Computed values

| Compound | Space group | Theory | Mean atomic volume [A^3/atom] |
|---|---|---|---|
| Ti₈C₃N₄ | P4₃32, No. 212 | r2SCAN+rVV10 | 10.4 |
| LaZnAl | C2/m, No. 12 | r2SCAN | 23.1 |